{"compound": "hexagonal LiO", "space_group": "P63/mmc", "system": "(0001) biaxial strain, ε = -1.5%", "method": "r2SCAN", "strain energy [meV/atom]": 3.194, "average of the two in-plane principal stresses (tension taken as positive) [GPa]": -3.902}
{"compound": "WHfO4", "space_group": "Pc", "system": "(001) biaxial strain, ε = +1%", "method": "MACE-MPA-0 (machine-learned potential)", "strain energy [meV/atom]": 1.994, "average of the two in-plane principal stresses (tension taken as positive) [GPa]": 2.777}
{"compound": "SrSi6N8", "space_group": "Imm2", "system": "under uniaxial strain of -4.5% in the [001] direction", "method": "PBEsol", "strain energy [meV/atom]": 24.55, "uniaxial stress (+ tensile, − compressive) [GPa]": -14.41}
{"compound": "Ti2SrPbO6", "space_group": "Fm-3m", "system": "under uniaxial strain of -1% in the [001] direction", "method": "PBEsol", "strain energy [meV/atom]": 1.130, "uniaxial stress (+ tensile, − compressive) [GPa]": -2.861}
{"compound": "Cu4Ni", "space_group": "C2/m", "system": "(100) biaxial strain, ε = -1%", "method": "PET-MAD-S 1.6 (machine-learned potential)", "strain energy [meV/atom]": 1.800, "average of the two in-plane principal stresses (tension taken as positive) [GPa]": -2.594}
{"compound": "TiZrSn2O6", "space_group": "Amm2", "system": "(001) biaxial strain, ε = -1.5%", "method": "SevenNet-0 (machine-learned potential)", "strain energy [meV/atom]": 4.004, "average of the two in-plane principal stresses (tension taken as positive) [GPa]": -2.990}
{"compound": "AlInPAs", "space_group": "Pmm2", "system": "under uniaxial strain of -0.5% in the [001] direction", "method": "PET-OMAD-S (machine-learned potential)", "strain energy [meV/atom]": 0.114, "uniaxial stress (+ tensile, − compressive) [GPa]": -0.292}
{"compound": "Ba2TiSnO6", "space_group": "P4/mmm", "system": "+0.8% biaxial strain in the (001) plane", "method": "r2SCAN", "strain energy [meV/atom]": 1.533, "average of the two in-plane principal stresses (tension taken as positive) [GPa]": 2.585}
{"compound": "VS2", "system": "ultrathin sheet, in-plane uniaxial ε = +3%, ⊥ shortest lattice translation, other dimensions kept constant", "method": "r2SCAN", "remark": "doubtful", "strain energy [meV/atom]": 7.754}
{"compound": "AlInPSb", "space_group": "Pmm2", "system": "under uniaxial strain of +2.4% in the [001] direction", "method": "PBEsol", "strain energy [meV/atom]": 2.661, "uniaxial stress (+ tensile, − compressive) [GPa]": 1.356}
{"compound": "Ga2TeSe", "space_group": "R3m", "system": "-3.6% biaxial strain in the (0001) plane, other dimensions held", "method": "r2SCAN+D3(BJ)", "strain energy [meV/atom]": 27.95, "average of the two in-plane principal stresses (tension taken as positive) [GPa]": -4.810}
{"compound": "Re2WS3Se3", "system": "ultrathin sheet, isotropic in-plane strain of -1%", "method": "PBEsol", "strain energy [meV/atom]": 2.645, "mean in-plane stress (σxx + σyy)/2 (negative in compression) [N/m]": -1.368}